Within HSE06 on r2SCAN geometries, an In atom (bonded to 6 O; to 5 O without the defect; 2.63 Å from the defect) at interstitial H (charge +1; as a hydroxyl; nearest metals In at 2.6 Å, In at 2.7 Å, Ga at 3.0 Å, Ga at 3.1 Å and Zn at 3.1 Å) in amorphous InGaZnO4 of low density (5.24 g/cm³) (remark: such values missed their lab check, which had only other elements; a learned potential made the glass) is found to have a quadrupole coupling constant C_Q of ¹¹⁵In of -172 MHz.
An In atom (bonded to 6 O; 3.97 Å from the defect) at interstitial H (charge -1; as H on metal; nearest metals In at 1.8 Å, In at 2.1 Å, In at 2.9 Å, In at 2.9 Å and In at 3.2 Å) in amorphous In-Ga-Zn-O (In:Ga:Zn = 10:1:1) was studied in LAK on r2SCAN geometries (remark: such values missed their lab check, which had only other elements; a learned potential made the glass; usually not the lowest form at this charge), where its quadrupole coupling constant C_Q of ¹¹⁵In equals -209 MHz.
Within LAK on r2SCAN geometries, an In atom (bonded to 5 O and 1 H; to 5 O without the defect; 2.30 Å from the defect) at an O vacancy holding two H (charge +2; as one H on metal and a hydroxyl; the missing O was bonded to 3 In and 1 Ga; nearest metals Ga at 1.8 Å, In at 2.3 Å, In at 2.3 Å, In at 2.3 Å and In at 3.5 Å) in amorphous In-Ga-Zn oxide (In:Ga:Zn = 5:1:3) (remark: such values missed their lab check, which had only other elements; a learned potential made the glass) is found to have a quadrupole coupling constant C_Q of ¹¹⁵In of -278 MHz.
An In atom (bonded to 5 O; 3.93 Å from the defect) at interstitial H (charge -1; as H on metal; nearest metals Zn at 1.7 Å, In at 1.9 Å, Ga at 2.4 Å, Zn at 3.2 Å and In at 3.3 Å) in amorphous In-Ga-Zn-O (In:Ga:Zn = 3:1:2) was studied in r2SCAN (remark: such values missed their lab check, which had only other elements; a learned potential made the glass; usually not the lowest form at this charge; the sign means little, as η is near 1), where its quadrupole coupling constant C_Q of ¹¹⁵In equals 127 MHz and its asymmetry parameter η of the electric field gradient tensor equals 0.91.
An In atom (bonded to 5 O at 2.07 to 2.23 Å) in amorphous In-Ga-Zn-O (In:Ga:Zn = 4:2:3) (undefected host, quenched structure no. 1) was studied in LAK on r2SCAN geometries (remark: such values missed their lab check, which had only other elements; a learned potential made the glass), where its quadrupole coupling constant C_Q of ¹¹⁵In equals 189 MHz.
Within r2SCAN, an In atom (with a share of the trapped electrons; neighbours O at 2.14, 2.16, 2.20 and 2.34 Å; nearest metal In at 3.08 Å; 3.84 Å from the defect) at interstitial H (charge -1; as a hydroxyl; nearest metals In at 2.7 Å, In at 2.8 Å, In at 2.8 Å, In at 2.8 Å and In at 2.9 Å) in amorphous In-Zn oxide (In:Zn = 5:1) (remark: such values missed their lab check, which had only other elements; a learned potential made the glass; metals trap two of the electrons, and in HSE06 such forms are almost never as stable as charge +1; includes a lasting rearrangement of the glass) is found to have a quadrupole coupling constant C_Q of ¹¹⁵In of 152 MHz and an asymmetry parameter η of the electric field gradient tensor of 0.20.
Within HSE06 on r2SCAN geometries, an In atom (bonded to 4 O; 3.56 Å from the defect) at interstitial H (charge -1; as a hydroxyl; nearest metals Zn at 2.4 Å, Zn at 2.5 Å, In at 2.7 Å, Zn at 2.9 Å and Zn at 3.3 Å) in amorphous In-Ga-Zn oxide (In:Ga:Zn = 5:1:6) (remark: such values missed their lab check, which had only other elements; a learned potential made the glass; it may ionize in a larger cell; metals trap two of the electrons, and in HSE06 such forms are almost never as stable as charge +1) is found to have a quadrupole coupling constant C_Q of ¹¹⁵In of 143 MHz.
Within LAK on r2SCAN geometries, an In atom (bonded to 6 O; 3.53 Å from the defect) at an O vacancy holding one H (charge -1; as H on metal; the missing O was bonded to 2 In and 1 Ga; nearest metals Ga at 1.9 Å, In at 2.2 Å, In at 2.5 Å, In at 3.5 Å and In at 3.7 Å) in amorphous In-Ga-Zn-O (In:Ga:Zn = 3:1:1) (remark: such values missed their lab check, which had only other elements; a learned potential made the glass; it may ionize in a larger cell; metals trap two of the electrons, and in HSE06 such forms are almost never as stable as charge +1) is found to have a quadrupole coupling constant C_Q of ¹¹⁵In of 165 MHz.